Calculated properties

DFT (r2SCAN) run on melt-quenched amorphous InGaZnO4 (quench rate 3 K/ps), O atom (bonded to 1 In, 1 Ga and 2 Zn; 3.17 Å from the defect) at interstitial H (charge -1; as a hydroxyl; nearest metals In at 2.5 Å, Zn at 2.6 Å, In at 2.6 Å, Ga at 2.8 Å and Zn at 2.8 Å) (remark: not checked against measurements; a learned potential made the glass; it may ionize in a larger cell; metals trap two of the electrons, and in HSE06 such forms are almost never as stable as charge +1; without the cell's charged background, about 0.2 eV higher per unit of positive charge; with the core hole its sign may differ) finished: initial-state O 1s core-level shift (CLS) from the mean O binding energy in the defect-free film = 0.59 eV, initial-state contribution to the O 1s binding energy shift, referenced to the same atom with no defect present = 0.13 eV